Calculations on the recoil ejection of Br from the surface of reconstructed amorphous Al$_{2}$O$_{3}$ with OH, then OH replaced by Br at 0.9 per nm² (6.992 eV primary knock-on atom Br, 0.55 Å deeper than the outermost atom, 1 Br–Al bond to the slab, directed along the normal toward vacuum, 1.11 nm² cell, 0 K, one simulation) with r²SCAN molecular dynamics (remark: the fragment may still share charge with the slab where its flight was stopped; a learned potential made the glass) yield a kinetic energy of the Br along the normal (at 13.3 fs) of 6.33 eV, a kinetic energy of the Br along the normal (at 26.8 fs) of 5.34 eV, a kinetic energy of the Br along the normal (at 40.3 fs) of 4.50 eV, a kinetic energy of the Br along the normal (at 56.8 fs) of 3.72 eV, a kinetic energy of the Br along the normal (at 73.3 fs) of 3.17 eV and a kinetic energy of the Br along the normal (at 92.8 fs) of 2.69 eV.